aqueous oxidation of the Ge-Ge bond of GeH3-GeH3 (a cluster model of germanium) by ClO⁻, microsolvated by 3 additional waters, 1 mol/L etchant, concerted oxidation / ωB97M-V/C-PCM//B3LYP-D4 (remark: this method missed its lab check; only the oxidant's O transfer was searched, and its Cl transfer may be much faster; ωB97M-V's barriers for Ge and SiGe are far above those from measured etch rates) / Gibbs free energy barrier at 25 °C (largest rise from the reactants or any preceding minimum): 122.3 kJ/mol / log10 k (Eyring, per bond, k in s⁻¹, 25 °C, 1 M etchant): -8.6